DFT results

* SrCaMn₂O₂S₂ (P3m1): r²SCAN magnetisation μ₀M with spins free to rotate 0.00 T, net magnetization per magnetic atom after relaxation of the spin directions 0.00 μ_B
* Ca₂MnCrO₆ (P2₁/c): r2SCAN+U calculated smallest valence-to-conduction band separation at the same k-point 0.62 eV